Simulation summary

Task: estimate the AMSET without the carriers' screening of phonons (r²SCAN's bands fitted to HSE06's, with spin-orbit coupling) result for Zn2Ge3O8 (P4332).
Answer: n-type carrier mobility at 900 K computed with AMSET 17 cm2/V·s, AMSET-calculated power factor (PF) at 900 K, maximised over electron concentration 2.9 μW/(cm K²), n-type Seebeck coefficient S (10¹⁹ cm⁻³, 900 K, AMSET) -268 uV/K, maximum n-type thermoelectric figure of merit at 900 K for an assumed κL 0.20, second-best-axis μn at 900 K computed with AMSET 17 cm2/V·s and electron POP scattering rate at 900 K (undoped crystal) 302.5 per ps

Q: What does AMSET without the carriers' screening of phonons (r²SCAN's bands fitted to HSE06's, with spin-orbit coupling) give for ordered Sn0.875Si0.125O2 (Immm)?
A: The n-type carrier mobility at 900 K computed with AMSET is 22 cm2/V·s, the AMSET-calculated power factor (PF) at 900 K, maximised over electron concentration is 2.5 μW/(cm K²), the n-type Seebeck coefficient S (10¹⁹ cm⁻³, 900 K, AMSET) is -243 uV/K, the maximum n-type thermoelectric figure of merit at 900 K for an assumed κL is 0.19, the second-best-axis μn at 900 K computed with AMSET is 20 cm2/V·s and the electron POP scattering rate at 900 K (undoped crystal) is 297.9 per ps.

Q: What does AMSET without the carriers' screening of phonons (r²SCAN's bands fitted to HSE06's, with spin-orbit coupling) give for LuSnSbO6 (P312)?
A: The n-type carrier mobility at 900 K computed with AMSET is 10 cm2/V·s, the AMSET-calculated power factor (PF) at 900 K, maximised over electron concentration is 2.2 μW/(cm K²), the n-type Seebeck coefficient S (10¹⁹ cm⁻³, 900 K, AMSET) is -289 uV/K, the maximum n-type thermoelectric figure of merit at 900 K for an assumed κL is 0.16, the second-best-axis μn at 900 K computed with AMSET is 11 cm2/V·s and the electron POP scattering rate at 900 K (undoped crystal) is 441.3 per ps.

Q: What does AMSET without the carriers' screening of phonons (r²SCAN's bands fitted to HSE06's, with spin-orbit coupling) give for SrV2O6 (Pnma)?
A: The n-type carrier mobility at 900 K computed with AMSET is 0.0 cm2/V·s, the AMSET-calculated power factor (PF) at 900 K, maximised over electron concentration is 1.6 μW/(cm K²), the n-type Seebeck coefficient S (10¹⁹ cm⁻³, 900 K, AMSET) is -678 uV/K, the maximum n-type thermoelectric figure of merit at 900 K for an assumed κL is 0.14, the second-best-axis μn at 900 K computed with AMSET is 0.0 cm2/V·s and the electron POP scattering rate at 900 K (undoped crystal) is 1402.8 per ps.